First-principles data

r2SCAN gives a S dopant on a Te site (STe) in Ag2Te2Se [P-1] (1-in-14 replacement) a density of states within about 0.4 eV of the Fermi energy of 0.502 states/eV per atom. SCAN predicts that a Ta dopant on a Re site (TaRe) (site 1 of 2) in Re3MoO12 [Pmmm] (1-in-6 replacement) has a density of states within about 0.4 eV of the Fermi energy of 0.163 states/eV per atom. r2SCAN gives BaLaPd2P2 [C2/m] a density of states within about 0.4 eV of the Fermi energy of 0.275 states/eV per atom. r²SCAN+D3(BJ) predicts that a N dopant on a C site (NC) in ScZrSnC [P-6m2] (1-in-8 replacement) has a density of states within about 0.4 eV of the Fermi energy of 0.326 states/eV per atom. HSE06 predicts that a neutral missing W atom (VW) in TaW2MoSe8 [P-6m2] (36 atoms/cell) has a density of states within about 0.4 eV of the Fermi energy of 0.340 states/eV per atom. PBEsol gives a neutral missing C atom (VC) in GeSi6C [Pmm2] (32 atoms/cell) a density of states within about 0.4 eV of the Fermi energy of 0.190 states/eV per atom. r2SCAN predicts that a Te dopant on a Sb site (TeSb) (site 2 of 2) in La4Sb3Bi [I4/mmm] (1-in-12 replacement) has a density of states within about 0.4 eV of the Fermi energy of 0.164 states/eV per atom. HSE06 gives La5Si2O12 [C2/m] a density of states within about 0.4 eV of the Fermi energy of 0.331 states/eV per atom. SCAN predicts that Nb8Mn3Fe5 [Pm-3m] has a density of states within about 0.4 eV of the Fermi energy of 0.680 states/eV per atom, a spin polarisation in the vicinity of the Fermi level of 35.11 % and a max. atomic spin moment ms of 1.864 μ_B. WC gives Mg2Pt2ZnIn [P-4m2] (remark: doubtful) a density of states within about 0.4 eV of the Fermi energy of 0.403 states/eV per atom. HSE06 gives Ni4In3Bi3 [Pm] a density of states within about 0.4 eV of the Fermi energy of 0.406 states/eV per atom, a polycrystalline shear modulus in the Voigt-Reuss-Hill approximation of 11.21 GPa, an isotropic Young's modulus in the Voigt–Reuss–Hill (VRH) scheme of 32.01 GPa and a νH of 0.428. r2SCAN predicts that a neutral missing C atom (VC) (site 1 of 2) in Hf8C3N3S2 [P-3m1] (48 atoms/cell) has a density of states within about 0.4 eV of the Fermi energy of 0.253 states/eV per atom. AM05 gives a Sc dopant on a Zr site (ScZr) in Zr2Pd9Ge [P4/mmm] (1-in-4 replacement) (remark: doubtful: the average over energy may be far from the value at the Fermi level itself, and can even change the other way) a density of states within about 0.4 eV of the Fermi energy of 0.270 states/eV per atom. optB88-vdW predicts that La2Ir4CuGa3 [P-4m2] has a density of states within about 0.4 eV of the Fermi energy of 0.459 states/eV per atom. HSE06 gives a neutral C-on-N antisite (CN) (site 2 of 3) in Hf6CN5 [R-3] (48 atoms/cell) a density of states within about 0.4 eV of the Fermi energy of 0.177 states/eV per atom. r²SCAN+SOC gives Ag substituting for V in CV2 [P-3m1] (1 in 18) a density of states within about 0.4 eV of the Fermi energy of 0.521 states/eV per atom.